First-principles data

MoAs [No. 194] by r2SCAN meta-GGA -> bulk modulus 192 GPa
Li₃MgRh₄Zn₄ [No. 8] by PET-OMat-S (machine-learned potential) -> bulk modulus 99 GPa
TaMnAl₂ [No. 123], at the lattice parameters of VMnAl₂ by HSE06 hybrid DFT (remark: doubtful) -> bulk modulus 168 GPa
Mn6FeInO2 [Fm-3m] by PET-OMat-S (machine-learned potential) -> bulk modulus 71 GPa
L12 CrPt₃ by GGA-PBEsol -> bulk modulus 265 GPa
ZrRuCoGa [No. 216] by optPBE-vdW -> bulk modulus 177 GPa
GdOH [No. 166] by MACE-MPA-0 (machine-learned potential) -> bulk modulus 111 GPa
Pd₂AuCuSn₄ [No. 164], at the lattice parameters of Co₂AuCuSn₄ by PET-OMat-S (machine-learned potential) -> bulk modulus 146 GPa
In3GaO [Pm-3m] by MACE-MPA-0 (machine-learned potential) -> bulk modulus 33 GPa
FePt5Zn4 [P4/mmm] by MACE-MPA-0 (machine-learned potential) -> bulk modulus 182 GPa
CaPbTeO6 [P312], on the lattice of SrPbTeO6 by r2SCAN meta-GGA -> bulk modulus 66 GPa
Sr₄Pt₃P [No. 25] by HSE06 hybrid DFT -> bulk modulus 47 GPa